[DFT (PBEsol)] Al diffusion within the Σ5 symmetric tilt grain boundary with (310) boundary plane and [001] tilt axis in fcc Rh (remark: the same calculation in r2SCAN missed its lab check; may depend on the cell's width): migration barrier of the Al interstitial or interstitialcy (along [001]) = 1.65 eV